DFT results

crystal, symmetry, system, theory, result
In4Ga3Sb7, R3m, R3m order with 29% unlike pairs, PET-OMAD-S (machine-learned potential), min. optical phonon freq. at Γ (imag. as negative) 21.79 cm^-1
TaHfVS₆, "P3m1, no. 156", "+2% uniaxial strain along [1-100], other dimensions held", PBE+D3(BJ), total magnetic moment per atom 0.12 Bohr magnetons per atom